Relaxed structures from a DFT study of a vacancy of Zn in ZnSe (F-43m)

They can include metastable forms and reference structures, such as a clean host or a free molecule. Learned potentials proposed many of the starting structures, and made any amorphous part.

A periodic cell (Se128Zn127, charge -1, net moment 1 μB), relaxed in r2SCAN:
255
Lattice="-11.3332 11.3332 11.3332 11.3332 -11.3332 11.3332 11.3332 11.3332 -11.3332" pbc="T T T"
Se 10.021 10.006 -10.006
Zn 11.251 8.559 -8.559
Se 9.92 7.084 -7.084
Se 12.748 9.909 -7.101
Se 9.912 12.732 -7.109
Zn 5.665 5.664 -5.664
Zn 11.331 5.674 -5.674
Zn 8.498 8.498 -5.681
Zn 8.514 14.147 -5.692
Se 9.92 4.25 -4.25
Se 15.581 4.251 -4.251
Se 12.752 7.085 -4.253
Se 4.251 9.917 -4.25
Se 9.918 9.918 -4.259
Se 7.085 12.751 -4.255
Se 4.251 4.249 -4.249
Se 7.084 7.083 -4.25
Se 4.249 15.589 -4.248
Zn 5.662 2.829 -2.829
Zn 11.335 2.834 -2.834
Zn 17.008 2.836 -2.836
Zn 2.821 5.648 -2.822
Zn 8.501 5.667 -2.835
Zn 14.167 5.67 -2.837
Zn 5.666 8.496 -2.834
Zn 11.332 8.504 -2.843
Zn 2.835 11.331 -2.833
Zn 8.503 11.33 -2.843
Zn 5.669 14.166 -2.837
Zn 2.831 17.015 -2.829
Se 4.253 1.421 -1.421
Se 9.919 1.416 -1.416
Se 15.588 1.415 -1.415
Se 18.418 4.244 -1.414
Se 7.088 4.25 -1.417
Se 12.752 4.25 -1.416
Se 4.249 7.08 -1.418
Se 9.919 7.085 -1.418
Se 1.417 9.914 -1.415
Se 7.085 9.917 -1.418
Se 4.251 12.751 -1.417
Se 1.416 15.59 -1.414
Zn 19.889 2.758 -0.087
Zn 5.649 0 0
Zn 11.337 0 0
Zn 17.029 0 0
Zn 2.794 2.789 0.027
Zn 8.499 2.833 0.002
Zn 14.175 2.831 -0.002
Zn 0.004 5.634 -0.003
Zn 5.663 5.66 -0.001
Zn 11.336 5.668 -0.001
Zn 17.007 5.657 -0.005
Zn 2.833 8.492 0.002
Zn 8.501 8.5 0
Zn 0 11.333 0
Zn 5.669 11.333 0
Zn 2.833 14.173 -0.002
Zn 0.004 17.031 0.003
Se 1.392 1.347 1.347
Se 4.253 -1.421 1.421
Se 9.919 -1.417 1.416
Se 15.588 -1.416 1.415
Se 7.084 1.416 1.416
Se 12.752 1.419 1.42
Se 18.44 1.411 1.411
Se 4.248 4.242 1.41
Se 15.587 4.247 1.42
Se 9.919 4.253 1.42
Se 1.416 7.075 1.414
Se 7.084 7.081 1.417
Se 12.751 7.084 1.419
Se -1.416 9.914 1.417
Se 4.251 9.915 1.417
Se 9.917 9.916 1.419
Se 7.085 12.749 1.418
Se 1.417 12.751 1.415
Se -1.415 15.592 1.415
Se 4.249 15.586 1.418
Se 1.414 18.434 1.424
Zn 5.662 -2.829 2.829
Zn 11.335 -2.834 2.834
Zn 17.008 -2.836 2.836
Zn 19.889 -0.088 2.758
Zn 2.794 0.027 2.789
Zn 8.499 0.002 2.833
Zn 14.175 -0.003 2.831
Zn 0.017 2.758 2.758
Zn 5.66 2.832 2.832
Zn 11.337 2.839 2.839
Zn 17.022 2.813 2.813
Zn 2.831 5.651 2.829
Zn 8.503 5.671 2.839
Zn 14.171 5.665 2.834
Zn 0.004 8.492 2.83
Zn 5.669 8.499 2.837
Zn 11.337 8.503 2.841
Zn -2.832 11.333 2.833
Zn 2.835 11.334 2.833
Zn 8.503 11.335 2.843
Zn -0.001 14.176 2.829
Zn 5.666 14.17 2.834
Zn -2.835 17.013 2.835
Zn 2.821 17.018 2.822
Se 9.92 -4.25 4.25
Se 4.251 -4.25 4.249
Se 18.418 -1.415 4.245
Se 4.248 1.41 4.243
Se 15.587 1.42 4.248
Se 1.407 4.22 4.22
Se 18.419 4.245 4.245
Se -1.416 7.074 4.243
Se 4.248 7.077 4.248
Se 1.418 9.913 4.248
Se -1.414 12.75 4.248
Se -4.249 15.583 4.25
Se 1.418 15.585 4.247
Se 15.581 -4.252 4.251
Se 7.088 -1.417 4.251
Se 12.752 -1.416 4.25
Se 9.919 1.419 4.253
Se 7.084 4.251 4.251
Se 12.749 4.261 4.262
Se 9.917 7.09 4.259
Se -4.249 9.915 4.252
Se 7.085 9.915 4.255
Se 4.251 12.748 4.25
Zn 2.821 -2.822 5.648
Zn 0.004 -0.003 5.635
Zn 0.004 5.645 5.645
Zn 5.665 -5.665 5.664
Zn 11.331 -5.674 5.674
Zn 8.501 -2.836 5.667
Zn 14.167 -2.838 5.67
Zn 5.663 -0.001 5.661
Zn 11.336 -0.001 5.669
Zn 17.007 -0.005 5.657
Zn 2.831 2.829 5.651
Zn 8.503 2.839 5.671
Zn 14.171 2.834 5.665
Zn -5.662 5.661 5.661
Zn 5.672 5.671 5.672
Zn 11.337 5.688 5.688
Zn -2.83 8.493 5.662
Zn 2.838 8.498 5.668
Zn 8.513 8.519 5.691
Zn -5.67 11.334 5.672
Zn 0.003 11.333 5.665
Zn 5.674 11.338 5.676
Zn -2.832 14.168 5.666
Zn 2.834 14.17 5.663
Se 9.92 -7.084 7.084
Se 7.084 -4.25 7.083
Se 12.752 -4.253 7.086
Se 4.249 -1.418 7.08
Se 9.919 -1.418 7.086
Se 1.416 1.414 7.076
Se 7.084 1.417 7.082
Se 12.751 1.419 7.085
Se -1.416 4.242 7.074
Se 4.249 4.247 7.077
Se 9.917 4.259 7.091
Se -4.249 7.082 7.082
Se 1.415 7.071 7.072
Se 7.086 7.088 7.088
Se 12.74 7.113 7.113
Se -7.085 9.923 7.091
Se -1.414 9.913 7.08
Se 4.253 9.913 7.085
Se 9.912 9.934 7.108
Se 1.419 12.749 7.083
Se 7.085 12.747 7.088
Se -4.245 12.75 7.082
Zn 8.498 -5.681 8.499
Zn 5.666 -2.834 8.496
Zn 11.332 -2.843 8.504
Zn 2.833 0.002 8.492
Zn 8.501 0 8.5
Zn 0.004 2.829 8.492
Zn 5.669 2.837 8.499
Zn 11.337 2.841 8.503
Zn -2.83 5.661 8.494
Zn 2.838 5.668 8.499
Zn 8.513 5.691 8.519
Zn -5.673 8.501 8.501
Zn 0.004 8.494 8.494
Zn 5.689 8.52 8.52
Zn -8.538 11.306 8.543
Zn -2.834 11.33 8.5
Zn 2.842 11.335 8.502
Zn 11.251 -8.559 8.559
Zn 11.349 8.574 8.574
Zn 8.555 11.421 8.575
Se 12.748 -7.102 9.91
Se 4.251 -4.251 9.918
Se 9.918 -4.259 9.918
Se 1.417 -1.416 9.915
Se 7.085 -1.419 9.917
Se -1.416 1.416 9.914
Se 4.251 1.417 9.915
Se 9.917 1.419 9.917
Se 1.418 4.248 9.914
Se -4.249 4.251 9.916
Se 7.085 4.255 9.915
Se -7.085 7.09 9.923
Se -1.414 7.08 9.913
Se 4.253 7.085 9.913
Se 9.912 7.108 9.934
Se -4.249 9.917 9.917
Se 1.419 9.913 9.914
Se 7.107 9.922 9.922
Se 10.021 -10.007 10.006
Se -9.941 9.984 9.985
Zn 2.835 -2.833 11.331
Zn 8.503 -2.843 11.331
Zn 0 0 11.333
Zn 5.669 0 11.333
Zn -2.832 2.833 11.333
Zn 2.835 2.832 11.335
Zn 8.503 2.842 11.336
Zn -5.67 5.672 11.334
Zn 0.003 5.664 11.334
Zn 5.674 5.676 11.338
Zn -8.538 8.543 11.307
Zn -2.834 8.5 11.331
Zn 2.842 8.501 11.335
Zn 8.555 8.575 11.421
Se 9.912 -7.109 12.733
Se 7.085 1.418 12.749
Se 4.251 4.25 12.748
Se 1.419 7.082 12.749
Se 7.085 7.088 12.747
Se 7.085 -4.255 12.751
Se 4.252 -1.417 12.751
Se 1.417 1.415 12.752
Se -1.414 4.247 12.751
Se -4.245 7.082 12.75
Zn 8.514 -5.692 14.147
Zn 5.669 -2.838 14.167
Zn 2.833 -0.002 14.174
Zn -0.001 2.829 14.176
Zn 5.666 2.834 14.17
Zn -2.832 5.665 14.168
Zn 2.834 5.663 14.17
Se 4.249 -4.248 15.589
Se 1.416 -1.414 15.591
Se -1.415 1.414 15.592
Se 4.249 1.418 15.586
Se -4.249 4.25 15.583
Se 1.418 4.247 15.586
Zn 2.831 -2.829 17.015
Zn 0.004 0.003 17.032
Zn -2.835 2.834 17.014
Zn 2.821 2.822 17.018
Se 1.414 1.423 18.434

A periodic cell (Se128Zn127, charge -1, net moment 1 μB), relaxed in HSE06:
255
Lattice="-11.4021 11.4021 11.4021 11.4021 -11.4021 11.4021 11.4021 11.4021 -11.4021" pbc="T T T"
Se 10.082 10.083 -10.034
Se 12.809 9.951 -7.127
Se 9.951 12.809 -7.127
Zn 8.547 8.547 -5.714
Zn 14.243 8.548 -5.708
Zn 8.548 14.244 -5.708
Se 9.977 4.273 -4.274
Se 7.124 7.124 -4.274
Se 12.825 7.122 -4.273
Se 4.273 9.977 -4.274
Se 9.976 9.976 -4.282
Se 7.122 12.826 -4.273
Zn 11.403 2.849 -2.851
Zn 8.549 5.7 -2.852
Zn 14.253 5.699 -2.852
Zn 5.699 8.55 -2.852
Zn 11.399 8.553 -2.857
Zn 2.849 11.403 -2.851
Zn 8.553 11.399 -2.857
Zn 5.698 14.253 -2.852
Se 9.976 1.423 -1.425
Se 15.684 1.423 -1.425
Se 7.124 4.272 -1.427
Se 12.827 4.274 -1.423
Se 18.522 4.279 -1.426
Se 4.272 7.124 -1.427
Se 9.976 7.126 -1.425
Se 1.423 9.976 -1.425
Se 7.125 9.976 -1.425
Se 4.273 12.828 -1.423
Se 1.423 15.684 -1.425
Se 4.279 18.522 -1.426
Zn 19.991 2.785 -0.088
Zn 2.858 2.858 -0.078
Zn 2.785 19.991 -0.088
Zn 5.684 0.001 0.001
Zn 11.405 -0.001 -0.001
Zn 17.135 0.001 0.001
Zn 14.261 2.846 -0.003
Zn 8.551 2.851 0
Zn 0.001 5.684 0.001
Zn 5.698 5.698 -0.007
Zn 11.404 5.701 0
Zn 17.104 5.694 -0.004
Zn 2.851 8.551 0.001
Zn 8.55 8.55 0.001
Zn -0.001 11.405 -0.001
Zn 5.701 11.404 0
Zn 2.846 14.262 -0.003
Zn 0 17.135 0.001
Zn 5.694 17.104 -0.004
Se 9.976 -1.425 1.423
Se 15.684 -1.425 1.423
Se 7.126 1.423 1.423
Se 12.828 1.426 1.426
Se 18.546 1.424 1.424
Se 4.262 4.263 1.419
Se 9.976 4.277 1.428
Se 15.679 4.273 1.427
Se 1.423 7.126 1.423
Se 7.121 7.121 1.427
Se 12.826 7.127 1.428
Se -1.425 9.976 1.423
Se 4.277 9.976 1.428
Se 9.974 9.975 1.428
Se 1.425 12.828 1.425
Se 7.126 12.826 1.428
Se -1.425 15.684 1.423
Se 4.273 15.679 1.427
Se 1.424 18.546 1.424
Se 1.501 1.501 1.502
Zn 11.403 -2.851 2.849
Zn 19.991 -0.087 2.785
Zn 14.261 -0.003 2.846
Zn 5.701 2.845 2.845
Zn 17.121 2.833 2.833
Zn 2.845 5.701 2.845
Zn -2.851 11.403 2.849
Zn -0.003 14.262 2.846
Zn 2.832 17.121 2.833
Zn -0.088 19.991 2.785
Zn 2.858 -0.078 2.859
Zn 8.551 0.001 2.851
Zn -0.079 2.858 2.858
Zn 11.406 2.853 2.853
Zn 8.555 5.705 2.858
Zn 14.255 5.697 2.851
Zn 0 8.552 2.851
Zn 5.705 8.555 2.858
Zn 11.403 8.554 2.86
Zn 2.853 11.406 2.853
Zn 8.553 11.404 2.86
Zn 5.697 14.255 2.851
Se 9.977 -4.274 4.273
Se 7.124 -1.427 4.272
Se 12.827 -1.423 4.274
Se 18.522 -1.426 4.279
Se 4.262 1.419 4.263
Se 9.976 1.428 4.277
Se 15.679 1.427 4.273
Se 1.419 4.263 4.263
Se 7.12 4.274 4.274
Se 12.824 4.281 4.281
Se 18.526 4.274 4.274
Se -1.427 7.124 4.272
Se 4.274 7.121 4.274
Se 9.974 7.131 4.284
Se 15.676 7.125 4.275
Se -4.275 9.977 4.273
Se 1.427 9.976 4.277
Se 7.131 9.974 4.284
Se -1.424 12.828 4.274
Se 4.281 12.824 4.281
Se 1.426 15.679 4.273
Se 7.125 15.677 4.275
Se -1.426 18.522 4.279
Se 4.273 18.527 4.274
Zn 8.549 -2.852 5.7
Zn 14.253 -2.852 5.699
Zn 0.001 0.001 5.684
Zn 5.698 -0.007 5.698
Zn 11.404 0 5.702
Zn 17.104 -0.004 5.695
Zn 2.845 2.845 5.701
Zn 8.555 2.858 5.705
Zn 14.255 2.851 5.697
Zn -0.007 5.698 5.698
Zn 5.709 5.709 5.709
Zn 11.409 5.718 5.718
Zn 17.103 5.698 5.698
Zn -2.853 8.55 5.7
Zn 14.25 8.547 5.712
Zn 2.858 8.555 5.706
Zn 8.574 8.575 5.734
Zn 0 11.404 5.701
Zn 5.718 11.409 5.718
Zn -2.852 14.253 5.699
Zn 2.85 14.255 5.697
Zn 8.547 14.251 5.712
Zn -0.004 17.104 5.695
Zn 5.697 17.103 5.698
Se 7.124 -4.274 7.124
Se 12.825 -4.274 7.122
Se 4.272 -1.427 7.124
Se 9.976 -1.425 7.126
Se 1.423 1.423 7.126
Se 7.121 1.427 7.121
Se 12.826 1.428 7.127
Se -1.427 4.272 7.124
Se 4.274 4.274 7.121
Se 9.974 4.284 7.131
Se 15.676 4.275 7.125
Se -4.275 7.124 7.124
Se 1.427 7.121 7.121
Se 7.131 7.132 7.132
Se 12.82 7.143 7.143
Se -1.425 9.976 7.126
Se 4.284 9.974 7.131
Se -4.274 12.826 7.122
Se 1.427 12.826 7.127
Se 7.143 12.821 7.143
Se 4.274 15.677 7.125
Se 9.987 9.987 7.158
Zn 8.547 -5.714 8.547
Zn 14.243 -5.708 8.548
Zn 5.699 -2.852 8.55
Zn -2.853 5.7 8.55
Zn 14.25 5.712 8.547
Zn -5.715 8.547 8.547
Zn -5.708 14.244 8.548
Zn 5.712 14.251 8.547
Zn 11.399 -2.857 8.553
Zn 2.851 0.001 8.552
Zn 8.55 0.001 8.55
Zn 0 2.851 8.552
Zn 5.705 2.858 8.555
Zn 11.403 2.86 8.554
Zn 2.858 5.706 8.555
Zn 8.574 5.734 8.574
Zn 0.001 8.55 8.55
Zn 5.733 8.574 8.575
Zn 11.477 8.638 8.638
Zn -2.857 11.399 8.553
Zn 2.86 11.404 8.554
Zn 8.637 11.477 8.637
Se 12.809 -7.127 9.951
Se 4.273 -4.274 9.977
Se 9.976 -4.282 9.976
Se 1.423 -1.425 9.976
Se 7.125 -1.425 9.976
Se -1.425 1.423 9.976
Se 4.277 1.428 9.976
Se 9.974 1.428 9.975
Se -4.275 4.273 9.977
Se 1.427 4.277 9.976
Se 7.131 4.284 9.974
Se -1.425 7.126 9.976
Se 4.284 7.131 9.974
Se 9.987 7.159 9.987
Se -4.282 9.976 9.976
Se 1.427 9.975 9.975
Se 7.158 9.987 9.987
Se -7.128 12.809 9.951
Se 10.082 -10.034 10.083
Se -10.034 10.083 10.083
Zn 2.849 -2.851 11.403
Zn 8.553 -2.857 11.399
Zn -0.001 -0.001 11.405
Zn 5.701 0 11.404
Zn -2.851 2.849 11.403
Zn 2.853 2.853 11.406
Zn 8.553 2.86 11.404
Zn 0 5.701 11.404
Zn 5.718 5.719 11.409
Zn -2.857 8.553 11.399
Zn 2.86 8.554 11.404
Zn 8.637 8.638 11.477
Se 9.951 -7.127 12.809
Se 7.122 -4.274 12.826
Se 4.273 -1.423 12.828
Se 1.425 1.426 12.828
Se 7.126 1.428 12.826
Se -1.424 4.274 12.828
Se 4.281 4.281 12.824
Se -4.274 7.122 12.826
Se 1.427 7.127 12.826
Se 7.143 7.144 12.821
Se -7.127 9.951 12.809
Zn 8.548 -5.708 14.244
Zn -5.708 8.548 14.244
Zn 5.698 -2.852 14.253
Zn 2.846 -0.003 14.262
Zn -0.003 2.846 14.262
Zn 5.697 2.851 14.255
Zn -2.852 5.699 14.253
Zn 2.85 5.697 14.255
Zn 8.547 5.712 14.251
Zn 5.712 8.547 14.251
Se 1.423 -1.425 15.684
Se -1.425 1.423 15.684
Se 4.273 1.427 15.679
Se 1.427 4.273 15.679
Se 7.125 4.275 15.677
Se 4.274 7.125 15.677
Zn 0 0.001 17.135
Zn 5.694 -0.004 17.104
Zn 2.832 2.833 17.121
Zn -0.004 5.694 17.104
Zn 5.697 5.698 17.103
Se 4.278 -1.426 18.522
Se 1.424 1.424 18.546
Se -1.427 4.279 18.522
Se 4.273 4.274 18.527
Zn 2.785 -0.087 19.991
Zn -0.088 2.785 19.991

A periodic cell (Se128Zn127, charge -2), relaxed in HSE06:
255
Lattice="-11.4021 11.4021 11.4021 11.4021 -11.4021 11.4021 11.4021 11.4021 -11.4021" pbc="T T T"
Se 10.054 10.054 -10.054
Zn 11.323 8.617 -8.618
Zn 8.618 11.323 -8.618
Se 9.98 7.126 -7.126
Se 7.126 9.979 -7.126
Zn 5.693 5.693 -5.693
Zn 11.395 5.709 -5.709
Zn 8.549 8.549 -5.716
Zn 5.709 11.395 -5.709
Se 4.271 4.271 -4.272
Se 9.977 4.274 -4.274
Se 15.676 4.278 -4.278
Se 7.124 7.124 -4.274
Se 12.828 7.129 -4.28
Se 4.274 9.977 -4.274
Se 9.978 9.978 -4.285
Se 7.129 12.828 -4.28
Se 4.278 15.676 -4.278
Zn 17.118 2.853 -2.853
Zn 14.251 5.705 -2.857
Zn 11.398 8.554 -2.862
Zn 8.555 11.398 -2.862
Zn 5.705 14.251 -2.857
Zn 2.853 17.118 -2.853
Zn 5.673 2.83 -2.83
Zn 11.401 2.849 -2.849
Zn 2.83 5.673 -2.83
Zn 8.545 5.696 -2.849
Zn 5.697 8.545 -2.849
Zn 2.849 11.4 -2.85
Se 4.253 1.423 -1.423
Se 9.974 1.424 -1.424
Se 15.687 1.424 -1.424
Se 1.423 4.252 -1.423
Se 7.122 4.273 -1.426
Se 12.829 4.275 -1.425
Se 4.273 7.122 -1.426
Se 9.977 7.126 -1.427
Se 1.424 9.974 -1.424
Se 7.127 9.977 -1.427
Se 4.275 12.829 -1.425
Se 1.424 15.686 -1.424
Zn 5.659 0 0
Zn 11.402 0 0
Zn 17.145 0 0
Zn 8.54 2.847 0.004
Zn 14.264 2.847 -0.004
Zn 0 5.658 0
Zn 5.693 5.693 0.007
Zn 11.402 5.701 0
Zn 2.847 8.54 0.004
Zn 8.553 8.552 0.001
Zn 0 11.402 0
Zn 5.701 11.402 0
Zn 2.847 14.264 -0.004
Zn 0 17.145 0
Zn 2.784 2.784 0.079
Se 1.348 1.348 1.348
Se 4.253 -1.423 1.423
Se 9.974 -1.425 1.424
Se 15.687 -1.424 1.424
Se 7.117 1.424 1.424
Se 12.83 1.424 1.424
Se 18.551 1.423 1.423
Se -1.423 4.253 1.423
Se 4.276 4.276 1.422
Se 9.975 4.275 1.425
Se 15.682 4.273 1.426
Se 1.424 7.117 1.424
Se 7.128 7.128 1.425
Se 12.827 7.126 1.427
Se -1.424 9.974 1.424
Se 4.275 9.975 1.425
Se 9.978 9.978 1.428
Se 1.424 12.83 1.424
Se 7.127 12.827 1.427
Se -1.424 15.687 1.424
Se 4.273 15.682 1.426
Se 1.423 18.551 1.423
Zn 5.673 -2.83 2.83
Zn 11.401 -2.85 2.849
Zn 8.54 0.004 2.847
Zn 14.264 -0.004 2.847
Zn 2.784 0.078 2.784
Zn 0.079 2.784 2.784
Zn 11.404 2.849 2.849
Zn 17.131 2.829 2.83
Zn -2.83 5.673 2.83
Zn 14.259 5.696 2.849
Zn 0.004 8.54 2.847
Zn -2.85 11.4 2.849
Zn 2.849 11.403 2.849
Zn -0.004 14.264 2.847
Zn 5.697 14.259 2.849
Zn 2.83 17.131 2.83
Zn 17.118 -2.854 2.853
Zn 5.686 2.853 2.853
Zn 2.853 5.686 2.853
Zn 8.553 5.705 2.857
Zn 5.705 8.553 2.857
Zn 11.406 8.554 2.862
Zn 8.555 11.406 2.862
Zn -2.853 17.118 2.853
Se 4.271 -4.272 4.271
Se 9.977 -4.274 4.274
Se 15.676 -4.278 4.278
Se 1.423 -1.423 4.253
Se 7.122 -1.426 4.273
Se 12.829 -1.425 4.275
Se -1.423 1.423 4.253
Se 4.276 1.422 4.276
Se 9.975 1.425 4.275
Se 15.682 1.426 4.273
Se -4.272 4.271 4.271
Se 1.422 4.276 4.276
Se 7.128 4.278 4.278
Se 12.827 4.274 4.274
Se -1.426 7.122 4.273
Se 4.278 7.128 4.278
Se 9.976 7.129 4.28
Se -4.274 9.977 4.274
Se 1.425 9.975 4.275
Se 7.129 9.976 4.28
Se -1.425 12.829 4.275
Se 4.274 12.827 4.274
Se -4.278 15.676 4.278
Se 1.426 15.682 4.273
Zn 5.693 -5.694 5.693
Zn 11.395 -5.709 5.709
Zn 14.251 -2.857 5.705
Zn 2.83 -2.83 5.673
Zn 8.545 -2.849 5.697
Zn 0 0 5.659
Zn 5.693 0.007 5.693
Zn 11.402 0 5.701
Zn -2.83 2.829 5.673
Zn 14.259 2.849 5.697
Zn 2.853 2.853 5.686
Zn 8.553 2.857 5.705
Zn -5.693 5.693 5.693
Zn 0.007 5.693 5.693
Zn 5.709 5.708 5.709
Zn 11.409 5.709 5.709
Zn -2.849 8.545 5.697
Zn 2.857 8.553 5.705
Zn 8.572 8.572 5.729
Zn -5.709 11.395 5.709
Zn 0 11.402 5.701
Zn 5.709 11.409 5.709
Zn -2.857 14.251 5.705
Zn 2.849 14.259 5.697
Se 9.98 -7.126 7.126
Se 7.124 -4.274 7.124
Se 12.828 -4.28 7.129
Se 4.273 -1.426 7.122
Se 9.977 -1.427 7.127
Se 1.424 1.424 7.117
Se 7.128 1.425 7.128
Se 12.827 1.427 7.127
Se -1.426 4.273 7.122
Se 4.278 4.278 7.128
Se 9.976 4.28 7.129
Se -4.274 7.124 7.124
Se 1.425 7.128 7.128
Se 7.13 7.13 7.13
Se 12.825 7.126 7.126
Se -7.126 9.979 7.126
Se -1.427 9.977 7.127
Se 4.28 9.976 7.129
Se 9.979 9.979 7.149
Se -4.28 12.828 7.129
Se 1.427 12.827 7.127
Se 7.126 12.824 7.126
Zn 8.549 -5.716 8.549
Zn 5.697 -2.849 8.545
Zn 2.847 0.004 8.54
Zn 0.004 2.847 8.54
Zn -2.849 5.696 8.545
Zn -5.716 8.549 8.549
Zn 11.323 -8.618 8.618
Zn 11.398 -2.862 8.555
Zn 8.553 0.001 8.553
Zn 5.705 2.857 8.553
Zn 11.406 2.862 8.555
Zn 2.857 5.705 8.553
Zn 8.572 5.729 8.572
Zn 0.001 8.553 8.553
Zn 5.729 8.572 8.572
Zn 11.481 8.618 8.618
Zn -8.618 11.323 8.618
Zn -2.862 11.398 8.555
Zn 2.862 11.406 8.555
Zn 8.618 11.481 8.618
Se 7.126 -7.126 9.98
Se 4.274 -4.274 9.977
Se 9.978 -4.285 9.978
Se 1.424 -1.424 9.974
Se 7.127 -1.427 9.977
Se -1.424 1.424 9.974
Se 4.275 1.425 9.975
Se 9.978 1.428 9.978
Se -4.274 4.274 9.977
Se 1.425 4.275 9.975
Se 7.129 4.28 9.976
Se -7.126 7.126 9.98
Se -1.427 7.126 9.977
Se 4.28 7.129 9.976
Se 9.979 7.149 9.979
Se -4.285 9.978 9.978
Se 1.428 9.978 9.978
Se 7.149 9.979 9.979
Se 10.054 -10.054 10.054
Se -10.054 10.054 10.054
Zn 8.618 -8.618 11.323
Zn -8.618 8.618 11.323
Zn 5.709 -5.709 11.395
Zn 8.555 -2.862 11.398
Zn 2.849 -2.85 11.401
Zn 0 0 11.402
Zn 5.701 0 11.402
Zn -2.85 2.849 11.401
Zn 2.849 2.849 11.403
Zn 8.555 2.862 11.406
Zn -5.709 5.709 11.395
Zn 0 5.701 11.402
Zn 5.709 5.709 11.409
Zn -2.862 8.554 11.398
Zn 2.862 8.554 11.406
Zn 8.618 8.618 11.48
Se 7.129 -4.28 12.828
Se 4.275 -1.425 12.829
Se 1.424 1.424 12.83
Se 7.127 1.427 12.827
Se -1.425 4.275 12.829
Se 4.274 4.274 12.827
Se -4.28 7.129 12.828
Se 1.427 7.126 12.827
Se 7.126 7.126 12.825
Zn 5.705 -2.857 14.251
Zn 2.847 -0.004 14.264
Zn -0.004 2.847 14.264
Zn 5.697 2.849 14.259
Zn -2.857 5.705 14.251
Zn 2.849 5.696 14.259
Se 4.278 -4.278 15.676
Se 1.424 -1.424 15.687
Se -1.424 1.424 15.687
Se 4.273 1.426 15.682
Se -4.278 4.278 15.676
Se 1.426 4.273 15.682
Zn 2.853 -2.854 17.118
Zn 0 0 17.145
Zn 2.83 2.83 17.131
Zn -2.853 2.853 17.118
Se 1.423 1.423 18.551
